Hf3TiSe6Te2 in P2/m by rVV10 -> density of states within about 0.4 eV of the Fermi level 0.326 states/eV per atom
(100)-oriented orthorhombic CuNi surface in Pnma, orthorhombic, 10.5 Å slab by DFT-HSE06 -> theoretical band gap 0.00 eV
monoclinic Ga4In3P5As2 in Cm, monoclinic, neutral P_As (next to 1 Ga and 3 In), calculated in a cell of 42 atoms by DFT-HSE06 -> theoretical widest gap near the Fermi level 1.270 eV, theoretical gap between filled and empty levels 1.270 eV
Ru3Pt5Al8 in Pm-3m by LAK -> energy of mixing from RuAl and PtAl in the Pm-3m structure -92.00 meV/atom
(110)-oriented tetragonal Al5Ni4Ru surface in P4/mmm, tetragonal, 6.2 Å slab by DFT-PBEsol -> surface energy 1.92 J/m²
(100)-oriented orthorhombic Co2FeScSb2 surface in Pmn21, orthorhombic, 8.3 Å slab by BEEF-vdW -> net magnetic moment 0.48 μB per atom
Y3Ru2Ni in P4/mmm by DFT-PBEsol -> bulk modulus 113 GPa
Ca2HfIr3 in P63/mmc by HSE12s -> density of states within about 0.4 eV of the Fermi level 0.491 states/eV per atom
TaMn, (110) film, about 13 Å thick, with Ru for the outermost Mn by HSE12 -> theoretical band gap 0.00 eV
Y2PtNi3Si4 in P-4m2, neutral Y vacancy, 30-atom cell by SG4 -> density of states within about 0.4 eV of the Fermi level 0.496 states/eV per atom
monoclinic Zn5Hg3S4Se4 in Pm, monoclinic, neutral Hg_Zn (site 2 of 5), 32 atoms per supercell, pure elements as reference by SCAN+rVV10 (remark: doubtful: it includes the strain energy of another functional's geometry) -> formation energy 1.34 eV
tetragonal NaCsSe in P4/nmm, tetragonal, Cd_Na, 1 out of 8 by rev-vdW-DF2 (remark: doubtful: it includes the strain energy of another functional's geometry) -> substitution energy 1.74 eV
Ra2SrCd6As6 in P-31m by DFT-r2SCAN -> theoretical band gap 0.51 eV
hexagonal AlNb4GeC2 in P-6m2, hexagonal, Bi_Ge, 11.1% Bi substitution by DFT-r2SCAN -> lattice constant a 3.180 Å, lattice constant c 13.32 Å, mean distance from the doped site to its 6 nearest neighbours 2.817 Å, change in volume per atom 0.914 %
Co3Ni5Cu2 in P3m1 by DFT-HSE06 (remark: doubtful: the cell isn't fully relaxed) -> formation energy -0.04 eV per atom
(110)-oriented tetragonal FeMo4Nb5 surface in P4/mmm, tetragonal, 9.0 Å slab by DFT-PBEsol -> net magnetic moment 0.08 μB per atom